{"formula": "tetragonal SrCa2CdO4", "sg": "I4/mmm, tetragonal", "xc": "HSE06 hybrid DFT", "total magnetic moment per atom [μB/atom]": 0.00}
{"formula": "GaPaO4", "sg": "I41/a", "xc": "HSE06 hybrid DFT", "total magnetic moment per atom [μB/atom]": 0.00}
{"formula": "hexagonal BaSr2In6O12", "sg": "P-6, hexagonal", "xc": "r2SCAN meta-GGA", "total magnetic moment per atom [μB/atom]": 0.00}
{"formula": "ThZnAsN", "sg": "P4/nmm", "xc": "r2SCANh", "total magnetic moment per atom [μB/atom]": 0.00}
{"formula": "triclinic MgAg7BeIn23As16Se16", "sg": "P1, triclinic", "xc": "r2SCAN meta-GGA", "total magnetic moment per atom [μB/atom]": 0.00}
{"formula": "NbSbO5", "sg": "Cc", "xc": "r2SCAN+rVV10", "total magnetic moment per atom [μB/atom]": 0.00}
{"formula": "monoclinic Sc9Al4N6", "sg": "C2/m, monoclinic", "xc": "r2SCAN meta-GGA", "total magnetic moment per atom [μB/atom]": 0.00}
{"formula": "antiperovskite Ca3SnO", "sg": "Pm-3m", "xc": "HSE06 hybrid DFT", "total magnetic moment per atom [μB/atom]": 0.00}